First-principles data

hybrid DFT (HSE06) predicts that GaIn4B2P7 [Imm2] (+3% (010) biaxial strain) has a strong-absorption onset (α = 10 μm⁻¹) of 2.617 eV, a R(589 nm) of 31.84 %, a RI at 589 nm of 3.582, an optical constant k at λ = 589 nm of 0.161, a RI at 193 nm of 1.802 and an optical constant k at λ = 193 nm of 2.809. DFT (PBEsol) gives AgInTe2 [Pna21] a strong-absorption onset (α = 10 μm⁻¹) of 1.571 eV, a R(589 nm) of 34.39 %, a RI at 589 nm of 3.489, an optical constant k at λ = 589 nm of 1.059, a RI at 193 nm of 1.225 and an optical constant k at λ = 193 nm of 1.929. Measurements on AgInTe2 (chalcopyrite, I-42d) find a refractive index of 3.4.